DFT results

1. Co$_8$Ir in I4/mmm: r2SCAN average vacancy-set energy 1.61 eV
2. CuAl7 in Fm-3m: r2SCAN average vacancy-set energy 0.72 eV
3. YCu$_2$Zn$_9$ in I4$_1$/amd: PBEsol average vacancy-set energy 1.33 eV
4. ZrFeAl in Imma: r2SCAN average vacancy-set energy 2.61 eV